Calculated properties

- Li5Ni3Sn2O10 (P1): HSE06 hybrid DFT calculated smallest direct band-gap energy Eg,dir 2.62 eV, mass density 5.38 g cm⁻³, formation energy ΔEcp relative to the most competing phases 13 meV per atom
- In5As3S3 (Cm): HSE06 hybrid DFT calculated smallest direct band-gap energy Eg,dir 1.44 eV, calculated fundamental gap including spin–orbit effects 1.39 eV
- Ba7MgGe8O24 (P1): HSE06 hybrid DFT calculated smallest direct band-gap energy Eg,dir 5.27 eV, calculated fundamental gap including spin–orbit effects 5.24 eV, mass density 4.78 g cm⁻³, formation energy ΔEcp relative to the most competing phases 57 meV per atom
- BaSrO2 (R-3m): HSE06 hybrid DFT calculated smallest direct band-gap energy Eg,dir 4.00 eV, calculated fundamental gap including spin–orbit effects 3.94 eV
- Sr2CdWO6 (P2_1/c): HSE06 hybrid DFT calculated smallest direct band-gap energy Eg,dir 4.76 eV
- Cu2InAlSeS3 (P1): r2SCAN meta-GGA calculated smallest direct band-gap energy Eg,dir 1.03 eV
- InGa(BO3)2 (R-3): HSE06 hybrid DFT calculated smallest direct band-gap energy Eg,dir 5.61 eV
- In2HfO5 (Pnma): PBE0 calculated smallest direct band-gap energy Eg,dir 3.89 eV, mass density 7.93 g cm⁻³, formation energy ΔEcp relative to the most competing phases 118 meV per atom